DFT results

lead mercury telluride Pb2Hg3Te5 (No. 119), cell parameters taken from Cd2Hg3Te5 by GW (G₀W₀@r2SCAN) => theoretical E_gap 0.89 eV
fluorite-type SiO2 (No. 225) by DD-PBE0 => theoretical E_gap 4.11 eV; vs experiment: SiO2 (amorphous, fused silica): band gap 9.0 eV (298 K)
In3GaSb4 (R3m) by DFT (PBEsol) => theoretical E_gap 0.00 eV
Al5GaSn (P4/mmm), on the lattice of Mg5GaSn by r2SCAN+SOC => theoretical E_gap 0.00 eV
Li-Mo-Os-In compound LiMoOsIn (No. 216) by WC => theoretical E_gap 0.00 eV
barium iron bismuth oxide Ba3FeBi2O9 (No. 164), external pressure of 6 GPa by AM05+U => theoretical E_gap 0.00 eV
Ru-Pt-Al compound Ru2PtAl3 (No. 65), external pressure of 1.5 GPa by hybrid DFT (HSE06) => theoretical E_gap 0.00 eV
D019 YAl3 (P63/mmc) by DFT-LDA => theoretical E_gap 0.00 eV
Sr2Ni2InSn5 (Amm2) by DFT (r2SCAN) => theoretical E_gap 0.00 eV
calcium indium sulfide Ca2In2S5 (No. 164), biaxially strained by +0.8% in the (0001) plane by DFT-LDA => theoretical E_gap 0.42 eV
NaRa2O6Cl (No. 225) by hybrid DFT (HSE06) => theoretical E_gap 2.86 eV
Al2PSb (No. 160), external pressure of 3 GPa by hybrid DFT (HSE06) => theoretical E_gap 0.85 eV
La-Cu-Au compound La10CuAu (No. 139) by LDA (VWN) => theoretical E_gap 0.00 eV
Pb2CdSSe2 (No. 44) by hybrid DFT (HSE06) => theoretical E_gap 0.92 eV
Ba-Pd-Cd-Ga compound BaPdCdGa (No. 160), +2% axial strain along [0001] at fixed cross-section by hybrid DFT (HSE06) => theoretical E_gap 0.00 eV
4H-Ge, uniaxial strain ε = -1.6% along [11-20] by r2SCAN+D3(BJ) => theoretical E_gap 0.31 eV
barium magnesium zinc germanide Ba4MgZn3Ge4 (No. 121) by DFT-LDA => theoretical E_gap 0.00 eV
titanium germanide Ti7Ge (No. 200), cell parameters taken from V7Ge by DFT-LDA => theoretical E_gap 0.00 eV
Rb2SnF2Cl4 (C2/m), on the lattice of Rb2GeF2Cl4 by hybrid DFT (HSE06) => theoretical E_gap 4.89 eV
Cu-Al compound Cu2Al (No. 225), cell parameters taken from Au2Al by hybrid DFT (HSE06) => theoretical E_gap 0.00 eV
scandium palladium arsenide ScPd5As (No. 123) by HSE12s+SOC => theoretical E_gap 0.00 eV
Ti-Rh-Ni compound Ti6RhNi (No. 200) by hybrid DFT (HSE06) => theoretical E_gap 0.00 eV
Rh-Pt-Sn compound RhPt2Sn (No. 123), uniaxial strain ε = -1.2% along [110] by PBEsol+DMFT => theoretical E_gap 0.00 eV
W-Mo compound W3Mo5 (No. 229) by r2SCAN+SOC => theoretical E_gap 0.00 eV